Computed values

Formula, Case, Method, Remark, Result
"amorphous Al2O3 bearing F, in a rearranged configuration", "one impact of a neutral 35 eV Ar atom, perpendicular incidence, target point 0.1 Å from the highest Al, line 0.84 Å from F lying 1.3 Å above the top and 0.10 Å from Al lying at the top, substrate at 0 K", r²SCAN molecular dynamics, "not checked against measurements; one trajectory, not a mean; a learned potential made the glass", exit energy of the reflected Ar 1.36 eV; E_f/Ei of the scattered Ar 3.9 %; Ar reflection angle (from the surface normal) 43 degrees; scattering angle of reflected Ar relative to the incident direction 137 degrees
"chlorinated monoclinic-phase HfO2(-111), 2.3 nm⁻² terminal Cl plus 6.9 nm⁻² bridging Cl", "one impact of a neutral 15 eV Ar atom, incident along the normal, aimed at a point 0.1 Å from the highest Hf atom, on a line that passes 0.10 Å from Hf at the top and 1.27 Å from O 1.5 Å below the top, slab at 0 K", PBEsol molecular dynamics, "not checked against measurements; one trajectory, not a mean", exit energy of the reflected Ar 5.39 eV; E_f/Ei of the scattered Ar 36.0 %
Si0.5Ge0.5(100)-(2×1):Cl surface with one Cl bonded to each dimer atom, "one impact of a neutral 50 eV Ar atom, incident at 55° from the normal, on a line that passes 1.64 Å from Cl 2.0 Å above the top and 1.44 Å from Cl 1.9 Å above the top, slab at 0 K", r²SCAN molecular dynamics, "not checked against measurements; one trajectory, not a mean", exit energy of the reflected Ar 22.66 eV; E_f/Ei of the scattered Ar 45.3 %; Ar reflection angle (from the surface normal) 53 degrees; scattering angle of reflected Ar relative to the incident direction 72 degrees